Simulation summary

At the DFT-r2SCAN level, mohite (Cu2SnS3) (uniaxial strain ε = -1% along [001]) (remark: without LO-TO splitting) shows an ω_max(Γ) of 356 1/cm.
At the DFT-r2SCAN level, orthorhombic Ta2NbWRu2 in Cmmm, orthorhombic (at 10 GPa) (remark: without LO-TO splitting) shows an ω_max(Γ) of 257 1/cm.
At the PET-OMAD-S (machine-learned potential) level, cubic Ag3Ga in Pm-3m, cubic (remark: without LO-TO splitting) shows an ω_max(Γ) of 172 1/cm.
At the DFT-PBEsol level, Al4NSb3 in I-42m (remark: without LO-TO splitting) shows an ω_max(Γ) of 569 1/cm.
According to rVV10, trigonal Ti3Se5Te in P3m1, trigonal (lattice parameters set to Zr3Se5Te values) (remark: without LO-TO splitting) has an ω_max(Γ) of 252 1/cm.
According to PET-OMat-S (machine-learned potential), cubic ZrRuCoGa in F-43m, cubic (remark: without LO-TO splitting) has an ω_max(Γ) of 216 1/cm.
At the DFT-r2SCAN level, monoclinic Li2Ga2S3Se in C2, monoclinic ([001], [010] shear strain component = +6.75%) (remark: without LO-TO splitting) shows an ω_max(Γ) of 378 1/cm.
At the DFT-r2SCAN level, tetragonal Mg2NaAlTe4 in I-42m, tetragonal (lattice parameters set to Mg2AgAlTe4 values) (remark: without LO-TO splitting) shows an ω_max(Γ) of 331 1/cm.